PBEsol gives the rhombohedral ditantalum carbide(112̄0) surface (R3̄m) (7.7 Å thick) a surface energy per unit area of 3.68 J m-2.

PET-MAD-S 1.6 (machine-learned potential) gives the orthorhombic ordered Hf₀.₅Zr₀.₅Si₀.₅Ge₀.₅(100) surface (Pmn2₁) (7.6 Å thick) a surface energy per unit area of 1.79 J m-2.

MACE-MPA-0 (machine-learned potential) predicts that the (010) surface of TiSiO4 (Cmmm) (9.4 Å film) has a surface energy per unit area of 0.92 J m-2.

PBEsol gives the rhombohedral ordered AlSb₀.₅P₀.₅(112̄0) surface (R3m) (6.2 Å thick) a surface energy per unit area of 0.72 J m-2.